First-principles data

r2SCANh run on VInO4-V finished: formation energy per atom = -2.2 eV per atom
r2SCAN run on ZrNbSi2 [P4/mbm] finished: formation energy per atom = -0.7 eV per atom
r2SCAN run on MoGaB [Cmcm] finished: formation energy per atom = -0.3 eV per atom
r2SCAN run on Ruddlesden-Popper SnBa2O4 [#139] finished: formation energy per atom = -2.6 eV per atom
HSE06+D3 run on ordered GeSe0.8S0.2 [#62] finished: formation energy per atom = -0.3 eV per atom
r2SCAN run on Mo2HfO5 [#15] finished: formation energy per atom = -2.6 eV per atom
r2SCAN+rVV10 run on Sn2Cu2O5 [#1] finished: formation energy per atom = -1.4 eV per atom
r2SCAN run on RbN [#12] finished: formation energy per atom = -0.1 eV per atom